Simulation summary

Q: What does DD-PBE0 give for hydrogen interstitial defect in amorphous In-Ga-Zn oxide of metal composition In:Ga:Zn = 2:2:1 (Δμ = 0 relative to ½H₂, E_F = CBM, sample 7 with 168 atoms) (remark: a learned potential made the glass; the activation energy is too high, to judge by measurements)?
A: The formation energy of the most stable site plus percolation barrier for migration, charge +1 is 0.53 eV.

Q: What does r²SCAN give for interstitial H in amorphous In-Ti oxide (In:Ti = 5:1) (155-atom sample no. 2, Fermi level at the conduction band minimum, against ½H2) (remark: a learned potential made the glass; the activation energy is too high, to judge by measurements on In-Ga-Zn oxides)?
A: The formation energy of the most stable site plus percolation barrier for migration, charge +1 is 0.14 eV.

Q: What does HSE give for interstitial H in amorphous In-W-Zn oxide (In:W:Zn = 3:1:2) (155-atom sample no. 3, Fermi level at the conduction band minimum, against ½H2) (remark: a learned potential made the glass; the activation energy is too high, to judge by measurements on In-Ga-Zn oxides)?
A: The formation energy of the most stable site plus percolation barrier for migration, charge +1 is 0.54 eV.

Q: What does r²SCAN give for interstitial H in amorphous In-Ge-O with an In/Ge atomic ratio of 5/1 (Δμ = 0 relative to ½H₂, E_F = CBM, sample 2 with 155 atoms) (remark: a learned potential made the glass; the activation energy is too high, to judge by measurements on In-Ga-Zn oxides; corrected for the glass's own relaxation)?
A: The formation energy of the most stable site plus percolation barrier for migration, charge +1 is -0.54 eV.

Task: estimate the HSE06 (relaxed in HSE06) result for hydrogen interstitial defect in amorphous In-Sn-Zn oxide of metal composition In:Sn:Zn = 1:1:1 (Δμ = 0 relative to ½H₂, E_F = CBM, sample 2 with 150 atoms) (remark: a learned potential made the glass; the activation energy is too high, to judge by measurements on In-Ga-Zn oxides).
Answer: formation energy of the most stable site plus percolation barrier for migration, charge +1 -0.07 eV

Task: estimate the HSE result for hydrogen interstitial defect in amorphous In-Ga-Zn oxide of metal composition In:Ga:Zn = 10:1:1 (averaged across samples, E_F at the CBM, relative to half the H₂ energy) (remark: a learned potential made the glass; the activation energy is too high, to judge by measurements).
Answer: formation energy of the most stable site plus percolation barrier for migration, charge +1 -0.28 eV

Q: What does HISS give for interstitial H in amorphous Sn-Zn oxide (Sn:Zn = 1:2) (154-atom sample no. 4, Fermi level at the conduction band minimum, against ½H2) (remark: a learned potential made the glass; the activation energy is too high, to judge by measurements on In-Ga-Zn oxides)?
A: The formation energy of the most stable site plus percolation barrier for migration, charge +1 is 0.29 eV.

Task: estimate the HSE06 (relaxed in HSE06) result for interstitial H in amorphous In-Mg-O with an In/Mg atomic ratio of 5/1 (Δμ = 0 relative to ½H₂, E_F = CBM, sample 1 with 145 atoms) (remark: a learned potential made the glass; the activation energy is too high, to judge by measurements on In-Ga-Zn oxides).
Answer: formation energy of the most stable site plus percolation barrier for migration, charge +1 -0.08 eV

Task: estimate the HSE result for hydrogen interstitial defect in amorphous In-Si-Zn oxide of metal composition In:Si:Zn = 3:1:2 (Δμ = 0 relative to ½H₂, E_F = CBM, sample 5 with 145 atoms) (remark: a learned potential made the glass; the activation energy is too high, to judge by measurements on In-Ga-Zn oxides).
Answer: formation energy of the most stable site plus percolation barrier for migration, charge +1 0.15 eV

Task: estimate the HISS result for interstitial H in amorphous In-Al-Zn oxide (In:Al:Zn = 3:1:2) (mean over samples, Fermi level at the conduction band minimum, against ½H2) (remark: a learned potential made the glass; the activation energy is too high, to judge by measurements on In-Ga-Zn oxides).
Answer: formation energy of the most stable site plus percolation barrier for migration, charge +1 0.63 eV

Q: What does HSE give for H interstitial in low-density amorphous InGaZnO₄ (4.75 g/cm³) (Δμ = 0 relative to ½H₂, E_F = CBM, sample 4 with 168 atoms) (remark: a learned potential made the glass; the activation energy is too high, to judge by measurements)?
A: The formation energy of the most stable site plus percolation barrier for migration, charge +1 is 0.25 eV.